At the r2SCAN+rVV10 level, C₈H₁₀BaN₂O₇ (space group C2/c) shows a hole effective mass at 35° from the a* axis of 2.6 m_0, an effective mass of holes in the b direction of 3.0 m_0 and a hole effective mass at 21° from [10−1] of 4.0 m_0.

According to r2SCAN meta-GGA, Ba2RuIrO6 (space group R-3m) has a mh* (ab plane) of 9.6 m_0 and a m*h,∥c of 0.57 m_0.

According to r2SCAN+rVV10, Cd₂SbP₂I (space group C2/c) has a hole effective mass at 10° from [101] of 0.62 m_0, a hole effective mass at 4° from [10−1] of 1.1 m_0 and an effective mass of holes in the b direction of 1.7 m_0.

At the r2SCAN+U level, Ca2ZrMoO6 (space group P-1) shows an effective hole mass along the ab-plane normal of 2.8 m_0, a hole effective mass at 4° from [1−10] of 8.3 m_0 and a hole effective mass at 4° from [110] of 36 m_0.